First-principles data

## Cl_O defect in a-In-Ga-O (In/Ga = 1/2), charge -1, as a chloride ion, with two electrons trapped near it, with Cl bonded to Ga at 2.25 Å, Ga at 2.52 Å
r2SCAN results
remark: a learned potential made the glass
highest harmonic vibrational frequency of the defect atoms (host fixed): 295 1/cm
q_Bader of that Cl: -0.65 e

## atomic H overlayer on the Hf-N co-terminated (100) face of HfN, cell cross-section 1.03 nm^2
RPBE//rev-vdW-DF2 results
remark: not checked against measurements; lies above a mixture of thinner and denser layers in rev-vdW-DF2; the program warned about an electronic state
average formation energy per adsorbate with respect to H₂ gas, 7.8 adsorbates/nm²: -0.12 eV

## the gas-phase dissociative electron attachment e⁻ + Mn(MeCp)(CO)3 → Mn(CO)3 + MeCp⁻
r²SCAN-D4//ωB97X-D3(BJ) results
remark: not checked against measurements; the double hybrid and the other functionals disagree
0 K thermochemical threshold energy: 3.30 eV

## RuO₂ in P4₂/mnm, hydrogen at an interstitial site (Hᵢ), lowest-energy site, H coordinated by 1 O
r2SCAN results
remark: run without spin, though r2SCAN would give the crystal moments
H Bader charge: 0.65 e
H Bader volume: 1.3 Å³

## a-SiO₂ with 4.1 Si-CH₃ groups/nm², etch step (*O)2Si(CH3)2 + HCl(g) → (*O)SiCl(CH3)2 + *OH (HCl breaking the Si-O back bond), Si site, starting coordination 2 O (1.64, 1.65 Å) + 2 C (1.84, 1.85 Å), rupture of the 1.65 Å bond, lateral cell area 1.45 nm²
r²SCAN+rVV10 results
remark: may include the release of crowding strain; one patch of a glass that a learned potential made; one site of one small amorphous model
ΔZPE_rxn (separated reactants → product): 0.12 eV

## reaction Ir(Me-amd)(CO)2* → Ir(Me-amd)(CO)* + CO* on Si-terminated IrSi(011) (axes b < a < c), Me-amd: N,N'-dimethylacetamidinate
rev-vdW-DF2 results
remark: this method missed its lab check
activation barrier relative to the adsorbed reactant: 0.63 eV
apparent activation energy relative to the gas-phase reactant: -2.93 eV

## Heusler Ni₂ZnGe, (111)-oriented single crystal, current in the (111) plane at 90° to [101̄], completely diffuse boundary scattering at the surfaces
r²SCAN + a Boltzmann size-effect model results
remark: not checked against measurements; its bulk resistivity comes from a calculation that missed its lab check
resistivity of a 5 nm wide square wire at 295 K: 28.8 uOhm cm
resistivity of a 10 nm wide square wire at 295 K: 21.5 uOhm cm
resistivity of a 20 nm wide square wire at 295 K: 17.8 uOhm cm

## an isolated pair of neutral K and I atoms, lowest electronic state found, classical scattering by the repulsive part of the potential, I striking K at rest, by laboratory energy
scalar-relativistic r²SCAN results
remark: not checked against measurements
−(1/N)(dE/dx)_n at E = 425 eV: 781 eV Å²
−(1/N)(dE/dx)_n at E = 1274 eV: 1360 eV Å²
−(1/N)(dE/dx)_n at E = 4246 eV: 2230 eV Å²
−(1/N)(dE/dx)_n at E = 12737 eV: 3270 eV Å²

## 2-atom Au cluster on the Pt(111) surface, lowest in energy among the heaped or upright isomers
r²SCAN+rVV10 results
remark: the program warned about an electronic state
minimum Au–Au distance within the cluster: 2.49 Å
min. distance to a surface platinum atom: 2.66 Å
cluster net charge from Bader analysis: -0.10 e
cluster-projected net spin moment, Hirshfeld scheme: 0.0 μ_B
adhesion energy relative to the free cluster frozen in its supported geometry (positive = bound): 2.84 eV

## As-for-Si substitution at the (101) twin interface in TiSi₂ with the C54 structure, one solute atom per 0.80 nm², Miller indices for the setting with short a, intermediate b and long c
PBEsol results
remark: not checked against measurements
change in Griffith work of interfacial separation per solute atom (Rice-Wang, negative if embrittling), solute at the energetically preferred site on either fracture surface: -0.79 eV

## Si_3≡C• defect near the interface of SiO₂ on the polar faces of 4H-SiC, 0.8 Å into the 4H-SiC from interface 2, the C face, (000-1), of 4H-SiC against SiO2, total charge 0, reaction: C-H → bare C + H in a nearby bond
r2SCAN results
remark: one path at one site in one model; only H's modes are counted; the same calculation in HSE06 missed its lab check
ZPE correction to the forward barrier (H): -0.136 eV
ΔE_ZPE‡ (forward, D): -0.096 eV
ΔZPE‡_rev (H): -0.125 eV
ZPE correction to the reverse activation energy (D): -0.088 eV
ZPE correction to the reaction energy (H): -0.012 eV
reaction ZPE change, products minus reactants, with D: -0.008 eV

## deprotonation of [NbO(C₂O₄)(OH)(H₂O)₂] to [NbO(C₂O₄)(OH)₂(H₂O)]⁻ and H⁺ in aqueous solution, ligand, in any protonation state: oxalate
r²SCAN-D4/SMD//B3LYP-D4 with no outer waters and a literature proton hydration energy results
remark: the same calculation in ωB97M-V/SMD missed its lab check; the method's mean absolute error on like measurements is 4.0 log units
ionisation constant pKa at 25 °C: -3.0

## Sr₅Sn₃ in I4/mcm, r2SCAN-optimized geometry
HSE06 + Boltzmann transport with a constant mean free path results
remark: not checked against measurements; the structure isn't fully relaxed; its Fermi surface is small, so slight doping could change this greatly
orbital MR (B ⊥ I, Bλ = 100 T nm, three-axis average): 3.9 %
orbital MR (B ⊥ I, Bλ = 1000 T nm, three-axis average): 150 %
relative resistivity change from orbital motion in a longitudinal magnetic field, averaged over three axes at Bℓ = 100 T nm: 0.59 %
relative resistivity change from orbital motion in a longitudinal magnetic field, averaged over three axes at Bℓ = 1000 T nm: 6.4 %

## a free-standing (100) film of 6 cation layers cut from polar orthorhombic (Pca21) Hf0.5Zr0.5O2, polar axis c, Hf and Zr in alternate planes, 1×2 cell, bare, doped with 1 La for Hf and 1 interstitial H per 51 Å² cell, dopants in the second cation layer at the face with the lower vacuum level before doping
LDA on r²SCAN+rVV10 geometries results
remark: not checked against measurements; includes a move of the H to the surface
doping reaction energy (reactants: H₂O and hexagonal La₂O₃, by-product: monoclinic HfO₂): -0.697 eV per La
Δ(ΔE_vac) on doping (higher minus lower vacuum-level face of the undoped film): 0.71 eV

## Zr in P6₃/mmc, migration of the silicon interstitial
r2SCAN results
remark: not checked against measurements; activation energies built on it missed their lab check
Em in the (001) plane: 0.62 eV
migration barrier in all three dimensions: 0.77 eV

## hydrogen interstitial (H_i) in a-In-Ga-Zn-O with In:Ga:Zn = 5:1:3, N = 168 atoms, sample 4
HISS + transition-state theory with r²SCAN prefactors results
remark: a learned potential made the glass; the activation energy is too high, to judge by measurements
Ea from an Arrhenius fit of the defect diffusivity over 100–400 °C, charge state +1: 1.39 eV
log₁₀(D₀ / cm² s⁻¹) for charge state +1, 100–400 °C: -2.0

## reaction of [In(H₂O)₆]³⁺ with C₇H₅N₂⁻ in water to give [In(C₇H₆N₂)(OH)(H₂O)₄]²⁺ and H₂O, ligand, in any protonation state: benzimidazole
PBE0-D3(BJ)/SMD//B3LYP-D4 with no outer waters results
remark: the same calculation in ωB97M-V/SMD missed its lab check; the method's mean absolute error on like measurements is 8.8 log units
base-10 logarithm of the binding constant K at 25 °C: 21.5

## TiN(100) (bare) versus OH-terminated a-Al₂O₃ at 7.2 per nm², initial uptake of dicarbonyl(methylcyclopentadienyl)(nitrosyl)molybdenum after the inhibitor bis(dimethylamino)dimethylsilane (100 Pa; a layer with a one-molecule gap in each cell wherever it stays), partial pressure of the precursor: 10 Pa
transition-state theory on optB88-vdW//r²SCAN+rVV10 (no better than guessing on published processes) results
remark: r2SCAN+rVV10 missed its lab check on sticking probabilities; first steps on ideal surfaces, not a film's selectivity; one patch of a glass that a learned potential made; the slab has a lower form; this approach missed its lab check on selectivity; uptake on TiN(100) may be too high
log₁₀ of the uptake selectivity ratio, TiN(100) over Al₂O₃, at 150 °C: 8.3

## gaseous Ru(NMe2), name: (dimethylamido)ruthenium
CCSD(T)//ωB97X-D3(BJ) results
remark: not checked against measurements; not a one-electron transition, so may not be a spectrum's first strong band
ionization energy without geometry relaxation: 6.81 eV

## aluminum and tantalum co-doped Hf₀.₅Zr₀.₅O₂, monoclinic P21/c polymorph, 12.5% and 12.5% of cation sites respectively, 0 GPa, Hf₁₂Zr₁₂Al₄Ta₄O₆₄ quasirandom supercell, single configuration
r²SCAN+rVV10 results
unit-cell angle β: 98.4 deg
average volume per cation: 33.58 Å³

## reaction Ta((CH3)3CN)(N(CH3)2)3(g) + 2/3 Si3H8(g) → TaSi2(s) + CH3C(CH2)CH3(g) + 2 CH3NCH2(g) + 2 HCN(g) + 37/6 H2(g)
rev-vdW-DF2 results
remark: this method missed its lab check, putting depositions too far uphill
electronic reaction energy ΔEr: 6.27 eV
reaction Gibbs energy at 200 °C with all gaseous species at partial pressures of 1 bar: -0.96 eV
reaction Gibbs energy at 300 °C with all gaseous species at partial pressures of 1 bar: -2.22 eV
reaction Gibbs energy at 400 °C with all gaseous species at partial pressures of 1 bar: -3.48 eV

## dissociative electron capture by gaseous RuI(CO)₄ to form the RuI(CO)₃⁻ anion and neutral CO
B2GP-PLYP-D3(BJ)//ωB97X-D3(BJ) results
remark: not checked against measurements
0 K thermochemical threshold energy: -1.97 eV

## reaction Ni(acac)2(g) + 5 AlH(CH3)2(g) → NiAl3(s) + 2 AlH2(acac)(g) + 2/7 CH2CCHCCH(g) + 29/14 H2(g) + 60/7 CH3(g), acac: acetylacetonate
rev-vdW-DF2 results
remark: this method missed its lab check, putting depositions too far uphill
electronic reaction energy ΔEr: 10.46 eV
reaction Gibbs energy at 200 °C with all gaseous species at partial pressures of 1 bar: 5.67 eV
reaction Gibbs energy at 300 °C with all gaseous species at partial pressures of 1 bar: 4.86 eV
reaction Gibbs energy at 400 °C with all gaseous species at partial pressures of 1 bar: 4.06 eV

## Σ33 (225)[1-10] symmetric tilt grain boundary in fcc Rh
PBEsol + Landauer transport results
remark: the same calculation in r2SCAN missed its lab check; a lower structure may exist
resistance-area product: 0.402 fΩ m²
average reflection probability R: 48.4 %
Landauer conductance per unit area: 1.203 ×10¹⁵ S/m²